First-principles data

Task: estimate the HSE06 on r²SCAN geometries result for an O atom (bonded to 2 Ga and 1 Zn; 2.99 Å from the defect) at an O vacancy (charge 0; the missing O was bonded to 1 In, 2 Ga and 1 Zn; nearest metals Ga at 1.6 Å, In at 2.1 Å, Ga at 2.2 Å, Zn at 2.5 Å and Ga at 2.9 Å) in low-density amorphous InGaZnO4 (4.75 g/cm³) (remark: such values missed their lab check; a learned potential made the glass).
Answer: C_Q (e²qQ/h) of ¹⁷O 5.15 MHz